We ran transition-state theory on r2SCAN+rVV10 on one Ar atom in densified non-crystalline SiO2 (at one cell's limiting aperture, a ring window of 8 Si and 8 O atoms, centered 1.71 Å from the closest atom of the undeformed glass, nearest contact Ar–O 2.52 Å) (remark: not checked against measurements; the glass is a bond-switching model; uncertain by an order of magnitude or more; a real film may be far more permeable) and found that its log10 of the permeability in mol/(m s Pa) (that cell's, dilute gas, 25 °C) is -48.9, its log10 of the permeability in mol/(m s Pa) (that cell's, dilute gas, 200 °C) is -36.1, its log10 of the permeability in mol/(m s Pa) (that cell's, dilute gas, 400 °C) is -29.6 and its log10 of the permeability in mol/(m s Pa) (that cell's, dilute gas, 900 °C) is -23.1.

We ran transition-state theory on r2SCAN+rVV10 on one Ar atom in amorphous hydrogenated silicon carbonitride (a-SiCN:H) containing 21 at.% hydrogen (Si46N32C26H28 model) (in the ring of 6 Si, 3 C and 3 N atoms forming one cell's bottleneck, centered 0.64 Å from the closest atom of the undeformed glass, with a closest contact of 2.30 Å between Ar and H) (remark: not checked against measurements; the glass is a bond-switching model; bonds of the glass change; uncertain by an order of magnitude or more; a real film may be far more permeable) and found that its log10 of the permeability in mol/(m s Pa) (that cell's, dilute gas, 25 °C) is -87.9, its log10 of the permeability in mol/(m s Pa) (that cell's, dilute gas, 200 °C) is -60.8 and its log10 of the permeability in mol/(m s Pa) (that cell's, dilute gas, 400 °C) is -47.0.